{"formula": "3C-SiC", "sg": "F-43m", "case": "Mg on Si's site, 3C polytype, charge 0, spin 1, about C3v symmetry, nucleus: Si with 4 C at 1.86 to 1.89 Å, 1.86 Å from the atom with the most spin, mean of 6 alike", "xc": "PBEsol on HSE06 geometries", "remark": "the isotropic part lacks core polarization", "isotropic part of the ²⁹Si hyperfine tensor [MHz]": 6.96, "²⁹Si dipolar hyperfine coupling T (A∥ = a_iso + 2T) [MHz]": -0.59}
{"formula": "β-silicon nitride", "sg": "P63/m", "case": "hafnium–hafnium defect pair (Hf_Si–Hf_Si), charge -1, spin 1/2, about C1 symmetry, nucleus: Si with 4 N at 1.64 to 1.74 Å, 3.1 Å from the atom with the most spin", "xc": "PBEsol on HSE06 geometries", "remark": "the isotropic part lacks core polarization", "isotropic part of the ²⁹Si hyperfine tensor [MHz]": -65.1, "²⁹Si dipolar hyperfine coupling T (A∥ = a_iso + 2T) [MHz]": -3.09}
{"formula": "diamond cubic silicon", "sg": "Fd-3m", "case": "gold–sodium defect pair (Au_Si–Na_i), charge +1, spin 1/2, about Cs symmetry, nucleus: Si with 3 Si at 2.28 to 2.47 Å, 1 Au at 2.49 Å and 1 Na at 2.57 Å, 3.84 Å from the atom with the most spin", "xc": "DD-PBE0 on HSE06 geometries", "remark": "the ground state is unsure; rough, as it's sensitive to the k-mesh; the isotropic part lacks core polarization", "isotropic part of the ²⁹Si hyperfine tensor [MHz]": 14.4, "²⁹Si dipolar hyperfine coupling T (A∥ = a_iso + 2T) [MHz]": 2.01}
{"formula": "diamond-cubic germanium", "case": "sulfur–silicon defect pair (S_Ge–Si_Ge), at the measured lattice, charge +1, spin 1/2, about Cs symmetry, nucleus: Si with 1 S at 2.26 Å and 3 Ge at 2.39 to 2.43 Å, part of the defect, 4.2 Å from the atom with the most spin", "xc": "HSE06", "remark": "the isotropic part lacks core polarization", "isotropic part of the ²⁹Si hyperfine tensor [MHz]": -0.05, "²⁹Si dipolar hyperfine coupling T (A∥ = a_iso + 2T) [MHz]": -1.08}
{"formula": "zinc-blende SiGe", "sg": "F-43m", "case": "silicon-site tantalum (Ta_Si), an ordered alloy, charge -1, spin 1, about Td symmetry, nucleus: Si with 4 Ge at 2.39 to 2.40 Å, 3.96 Å from the atom with the most spin, mean of 12 alike", "xc": "HSE06", "remark": "the isotropic part lacks core polarization", "isotropic part of the ²⁹Si hyperfine tensor [MHz]": -25.9, "²⁹Si dipolar hyperfine coupling T (A∥ = a_iso + 2T) [MHz]": -0.75}
{"formula": "wurtzite AlN", "sg": "P63mc", "case": "Ge on Al's site next to Si on Al's site, charge -1, spin 1/2, about Cs symmetry, nucleus: Si with 4 N at 1.68 to 1.81 Å, part of the defect, 3.47 Å from the atom with the most spin", "xc": "r²SCAN on HSE06 geometries", "remark": "this charge is never the stable one; the isotropic part lacks core polarization", "isotropic part of the ²⁹Si hyperfine tensor [MHz]": 0.11, "²⁹Si dipolar hyperfine coupling T (A∥ = a_iso + 2T) [MHz]": -1.31}
{"formula": "quartz (silica)", "sg": "P3221", "case": "gallium–germanium defect pair (Ga_Si–Ge_Si), charge 0, spin 1/2, about C1 symmetry, nucleus: Si with 4 O at 1.60 to 1.62 Å, 3.62 Å from the atom with the most spin", "xc": "HSE06", "remark": "HSE06, which gave the structure, may spread the hole too far; the isotropic part lacks core polarization", "isotropic part of the ²⁹Si hyperfine tensor [MHz]": 1.32, "²⁹Si dipolar hyperfine coupling T (A∥ = a_iso + 2T) [MHz]": -0.31}
{"formula": "hafnium silicate (HfSiO4)", "sg": "I41/amd", "case": "hafnium-site zinc (Zn_Hf), charge -1, spin 1/2, about Cs symmetry, nucleus: Si with 4 O at 1.57 to 1.67 Å, 1.67 Å from the atom with the most spin", "xc": "HSE06", "remark": "this charge is never the stable one; the isotropic part lacks core polarization", "isotropic part of the ²⁹Si hyperfine tensor [MHz]": 28.3, "²⁹Si dipolar hyperfine coupling T (A∥ = a_iso + 2T) [MHz]": -0.78}
{"formula": "zircon (ZrSiO4)", "case": "fluorine–yttrium defect pair (F_O–Y_Zr), charge +1, spin 1/2, about C1 symmetry, nucleus: Si with 4 O at 1.62 to 1.66 Å, 3.03 Å from the atom with the most spin", "xc": "DD-PBE0 on HSE06 geometries", "remark": "the isotropic part lacks core polarization", "isotropic part of the ²⁹Si hyperfine tensor [MHz]": 12.3, "²⁹Si dipolar hyperfine coupling T (A∥ = a_iso + 2T) [MHz]": -0.54}
{"formula": "disilicon dinitride oxide (Si2N2O)", "sg": "Cmc21", "case": "boron–nitrogen defect pair (B_Si–N_O), charge +1, spin 1/2, about C1 symmetry, nucleus: Si with 1 O at 1.60 Å and 3 N at 1.69 to 1.83 Å, 2.74 Å from the atom with the most spin", "xc": "HSE06", "remark": "the isotropic part lacks core polarization", "isotropic part of the ²⁹Si hyperfine tensor [MHz]": -31.5, "²⁹Si dipolar hyperfine coupling T (A∥ = a_iso + 2T) [MHz]": -3.45}